Simulation summary

Compound, Symmetry, Method, Calculated band gap including spin-orbit coupling [eV]
BaBi2O5, Cmcm, hybrid DFT (HSE06), 0.00
YNiTe2, "P2/m, no. 10", r2SCAN+rVV10, 0.00